Calculated properties

TmFe2Al(0001) (P63/mmc) / DFT-r2SCAN (remark: on (0001), with the saddle 0.73 eV below the gas) / r²SCAN barrier height Eb for dissociative chemisorption of gaseous H2O: 0.00 eV
In2WO6 (P212121) / DFT-r2SCAN / volume: 12.3 Å³/atom
Au4Al (P213) / DFT-r2SCAN / formation enthalpy: -0.21 eV per atom
Ag2ZnSiSe4(0 3 2) (Pc) / r²SCAN+rVV10 (remark: perhaps lowered by a distortion) / surface energy: 0.41 J/m^2
Mg2SeS (R3m) / r²SCAN+rVV10 / modulus of rigidity: 19 GPa / E: 51 GPa
LaPd5 (P6/mmm), H_i / DFT-r2SCAN / binding energy of a single interstitial H atom: 0.21 eV / relaxation volume of one H interstitial: -3.2 Å³ / net cell magnetic moment change ΔM for one added H atom: 0.00 μB
Sr3GaN3 (P63/m) / DFT-HSE06 / calculated Eg: 1.45 eV
CsSb2S4(0 1 1) (P-1) / r²SCAN+rVV10 / surface energy: 0.23 J/m^2
Pt3Sb4Se2 (P31m) / r²SCAN+rVV10 / formation enthalpy: -0.38 eV per atom
PmI3 (P63/mmc) / DFT-HSE06 (remark: 4f levels left out) / calculated Eg: 2.53 eV
theta-Ni2Si / DFT-r2SCAN / elongation of the equilibrium morphology: 1.01 / Wulff shape flatness: 1 / dominant facet family's share of the equilibrium crystal shape (ECS) area: 38 % / average surface energy of the equilibrium crystal shape: 1.93 J/m^2 / 5 nm particle formation energy: -0.318 eV per atom / sphericity of the equilibrium crystal shape: 0.96
ZnIn2SnO6 (R3) / DFT-r2SCAN / volume: 12.1 Å³/atom
Na2GeS3 (P21/c) / DFT-HSE06 / formation enthalpy: -0.94 eV per atom
HfZrO4(1 1 -1) (P21/c) / DFT-r2SCAN / electron affinity Eea calculated with a semilocal XC functional: 3.34 eV / E_vac − E_VBM (semilocal DFT): 7.67 eV
Nb3Te4(10-10) (P63/m) / DFT-r2SCAN / surface energy: 0.49 J/m^2
SrCa3Mg4Si8O24(0 1 1) (P2) / DFT-r2SCAN / electron affinity Eea calculated with a semilocal XC functional: 1.73 eV / E_vac − E_VBM (semilocal DFT): 7.64 eV